Sr5AsP7 (space group Cm) was studied in DFT-r2SCAN, where its average distance from Sr to its 6 nearest neighbors equals 3.132 Å.
Sr4MgAsP7 (space group Cm) was studied in DFT-r2SCAN, where its average distance from Sr to its 6 nearest neighbors equals 3.109 Å and its average distance from Mg to its 6 nearest neighbors equals 2.918 Å.